Mg(HSeO3)2·4H2O (#15) by r²SCAN+rVV10 shifted to the HSE06 gap → refractive index at long wavelengths 1.60, electronic permittivity 2.55, refractive index at 589 nm 1.61, birefringence at long wavelengths 0.064, birefringence at 589 nm 0.069, Abbe number 49
C14H12BrNO (#4) by r²SCAN+rVV10 shifted to the HSE06 gap → refractive index at long wavelengths 1.88, electronic permittivity 3.55, refractive index at 589 nm 1.97, birefringence at long wavelengths 0.496, birefringence at 589 nm 0.611, Abbe number 13
glycine sodium nitrate (Na(C2H5O2N)(NO3)) (#9) by r²SCAN shifted to the HSE06 gap → refractive index at long wavelengths 1.54, electronic permittivity 2.38, refractive index at 589 nm 1.56, birefringence at long wavelengths 0.146, birefringence at 589 nm 0.156, Abbe number 51
Pb3SeS2 (#15) by r²SCAN+rVV10 shifted to the HSE06 gap → refractive index at long wavelengths 3.83, electronic permittivity 14.7, refractive index at 589 nm 4.79, birefringence at long wavelengths 0.011, birefringence at 589 nm 0.009, onset of direct absorption at 1 per μm 0.95 eV
TlPt2Se3 (P-3m1) by r²SCAN shifted to the HSE06 gap → refractive index at long wavelengths 3.93, electronic permittivity 15.4, refractive index at 589 nm 4.22, birefringence at long wavelengths 0.148, birefringence at 589 nm 1.774, onset of direct absorption at 1 per μm 1.13 eV
Rb2CoPdCl6 (#166) by r²SCAN+U shifted to the HSE06 gap → refractive index at long wavelengths 2.00, electronic permittivity 3.98, refractive index at 589 nm 2.13, onset of direct absorption at 1 per μm 2.86 eV, calculated onset above band gap 1.19 eV, onset of direct absorption at 10 per μm 3.22 eV
MgHf2O5 (#63) by r²SCAN shifted to the HSE06 gap → refractive index at long wavelengths 1.86, electronic permittivity 3.47, refractive index at 589 nm 1.89, birefringence at long wavelengths 0.051, birefringence at 589 nm 0.054, Abbe number 50
Li4Tb3DyTe8 (R-3m) by r²SCAN+rVV10 shifted to the HSE06 gap → refractive index at long wavelengths 2.78, electronic permittivity 7.75, refractive index at 589 nm 3.19, birefringence at long wavelengths 0.135, birefringence at 589 nm 0.271, onset of direct absorption at 1 per μm 2.75 eV
Na4Li5(BO3)3 (#15) by r²SCAN shifted to the HSE06 gap → refractive index at long wavelengths 1.54, electronic permittivity 2.39, refractive index at 589 nm 1.56, birefringence at long wavelengths 0.022, birefringence at 589 nm 0.023, Abbe number 64
C14H30CuN8O2S2 (P-1) by r²SCAN+rVV10 shifted to the HSE06 gap → refractive index at long wavelengths 1.68, electronic permittivity 2.83, refractive index at 589 nm 1.70, birefringence at long wavelengths 0.183, birefringence at 589 nm 0.198, Abbe number 42
Cs3PdF6 (#128) by r²SCAN shifted to the HSE06 gap → refractive index at long wavelengths 1.58, electronic permittivity 2.51, refractive index at 589 nm 1.61, birefringence at long wavelengths 0.000, birefringence at 589 nm 0.010, Abbe number 32
ytterbium selenite fluoride (Yb(SeO3)F) (#2) by r²SCAN shifted to the HSE06 gap → refractive index at long wavelengths 1.67, electronic permittivity 2.80, refractive index at 589 nm 1.69, birefringence at long wavelengths 0.160, birefringence at 589 nm 0.171, Abbe number 52